[PBE0] monoclinic InGaZnO4 (indium gallium zinc oxide) [P2/m], pair made of a silicon substitutional on gallium and a hafnium substitutional on indium, an ordered alloy: association energy (Hf_In (q = +1) + Si_Ga (q = +1) ⇌ (Hf_In–Si_Ga) (q = +2), positive = bound) = -0.13 eV
[PBE0] w-AlN, pair made of the hydrogen interstitial and a carbon substitutional on nitrogen (remark: C_N–H_i(+4) may not be converged): association energy (C_N (q = +3) + H_i (q = +1) ⇌ (C_N–H_i) (q = +4), positive = bound) = 0.26 eV
[r2SCAN] monoclinic ordered Hf0.5Zr0.5O2 [Pc], pair made of a scandium substitutional on hafnium and a magnesium substitutional on hafnium, an ordered alloy: association energy (Mg_Hf (q = -2) + Sc_Hf (q = -1) ⇌ (Mg_Hf–Sc_Hf) (q = -3), positive = bound) = -0.28 eV
[r2SCAN] α-GaN, pair made of an indium substitutional on gallium and an iron substitutional on gallium: association energy (Fe_Ga (q = 0) + In_Ga (q = 0) ⇌ (Fe_Ga–In_Ga) (q = 0), positive = bound) = 0.02 eV, association energy (Fe_Ga (q = -1) + In_Ga (q = 0) ⇌ (Fe_Ga–In_Ga) (q = -1), positive = bound) = 0.03 eV
[PBE0] cubic Sc2O3 [Ia-3], pair made of a magnesium substitutional on scandium and an aluminum substitutional on scandium: association energy (Al_Sc (q = 0) + Mg_Sc (q = 0) ⇌ (Al_Sc–Mg_Sc) (q = 0), positive = bound) = 0.17 eV, association energy (Al_Sc (q = 0) + Mg_Sc (q = -1) ⇌ (Al_Sc–Mg_Sc) (q = -1), positive = bound) = -0.08 eV
[r2SCAN] monoclinic HfO2, pair made of a tungsten substitutional on hafnium and a strontium substitutional on hafnium: association energy (Sr_Hf (q = -2) + W_Hf (q = +2) ⇌ (Sr_Hf–W_Hf) (q = 0), positive = bound) = 1.21 eV, association energy (Sr_Hf (q = -2) + W_Hf (q = +1) ⇌ (Sr_Hf–W_Hf) (q = -1), positive = bound) = 0.70 eV, association energy (Sr_Hf (q = -2) + W_Hf (q = 0) ⇌ (Sr_Hf–W_Hf) (q = -2), positive = bound) = 0.19 eV, association energy (Sr_Hf (q = -2) + W_Hf (q = -1) ⇌ (Sr_Hf–W_Hf) (q = -3), positive = bound) = -0.34 eV
[HSE06] monoclinic ZrO2, pair made of a germanium substitutional on zirconium and an aluminum substitutional on zirconium: association energy (Al_Zr (q = 0) + Ge_Zr (q = 0) ⇌ (Al_Zr–Ge_Zr) (q = 0), positive = bound) = 0.42 eV, association energy (Al_Zr (q = -1) + Ge_Zr (q = 0) ⇌ (Al_Zr–Ge_Zr) (q = -1), positive = bound) = 0.29 eV, association energy (Al_Zr (q = -1) + Ge_Zr (q = -2) ⇌ (Al_Zr–Ge_Zr) (q = -3), positive = bound) = 0.05 eV
[r2SCAN] α-quartz SiO2 [P3221], pair made of a hafnium substitutional on silicon and a boron substitutional on silicon: association energy (B_Si (q = 0) + Hf_Si (q = 0) ⇌ (B_Si–Hf_Si) (q = 0), positive = bound) = 0.42 eV, association energy (B_Si (q = -1) + Hf_Si (q = 0) ⇌ (B_Si–Hf_Si) (q = -1), positive = bound) = 0.27 eV
[r2SCAN] beta-Si3N4 [P63/m], pair made of a phosphorus substitutional on silicon and a hafnium substitutional on silicon (remark: some electrons of Hf_Si–P_Si(-5) may be the host's own; Hf_Si–P_Si(-5) may not be converged; some electrons of Hf_Si(-2) may be the host's own; some electrons of P_Si(-3) may be the host's own): association energy (Hf_Si (q = -2) + P_Si (q = -3) ⇌ (Hf_Si–P_Si) (q = -5), positive = bound) = 0.76 eV
[HSE06] diamond cubic Si [Fd-3m], S on Si's site next to interstitial Ni (remark: S_Si–Ni_i(-1) has rearranged away from the named sites): association energy (S_Si (q = 0) + Ni_i (q = 0) + e⁻ ⇌ (S_Si–Ni_i) (q = -1), positive = bound) = 0.72 eV
[PBE0] beta-Ga2O3 [C2/m], F on O's site next to a vacancy of Ga (remark: v_Ga can rearrange into a lower defect): association energy (F_O (q = +1) + Va_Ga (q = 0) ⇌ (F_O–Va_Ga) (q = +1), positive = bound) = 0.82 eV, association energy (F_O (q = +1) + Va_Ga (q = -1) ⇌ (F_O–Va_Ga) (q = 0), positive = bound) = 1.19 eV, association energy (F_O (q = +1) + Va_Ga (q = -3) ⇌ (F_O–Va_Ga) (q = -2), positive = bound) = 2.11 eV
[r2SCAN] bixbyite In2O3 [Ia-3], pair made of a magnesium substitutional on indium and a germanium substitutional on indium: association energy (Ge_In (q = +1) + Mg_In (q = 0) ⇌ (Ge_In–Mg_In) (q = +1), positive = bound) = 0.15 eV, association energy (Ge_In (q = +1) + Mg_In (q = -1) ⇌ (Ge_In–Mg_In) (q = 0), positive = bound) = 0.39 eV
[HSE06] wurtzite ZnO [P63mc], interstitial H next to interstitial H: association energy (H_i (q = +1) + H_i (q = +1) ⇌ (H_i–H_i) (q = +2), positive = bound) = -0.29 eV, association energy (H_i (q = +1) + H_i (q = +1) + 2 e⁻ ⇌ (H_i–H_i) (q = 0), positive = bound) = 0.05 eV
[r2SCAN] zinc-blende GaAs, pair made of the hydrogen interstitial and an indium substitutional on gallium: association energy (In_Ga (q = 0) + H_i (q = +1) ⇌ (In_Ga–H_i) (q = +1), positive = bound) = -0.03 eV, association energy (In_Ga (q = 0) + H_i (q = -1) ⇌ (In_Ga–H_i) (q = -1), positive = bound) = 0.04 eV
[r2SCAN] rhombohedral LaAlO3 [R-3c], F on O's site next to Si on Al's site: association energy (F_O (q = +1) + Si_Al (q = +1) ⇌ (F_O–Si_Al) (q = +2), positive = bound) = -0.26 eV
[r2SCAN] zinc-blende Si0.5Ge0.5, germanium divacancy, an ordered alloy (remark: v_Ge–v_Ge(0) can rearrange into a lower defect; v_Ge(0) can rearrange into a lower defect): association energy (Va_Ge (q = 0) + Va_Ge (q = 0) ⇌ (Va_Ge–Va_Ge) (q = 0), positive = bound) = 1.41 eV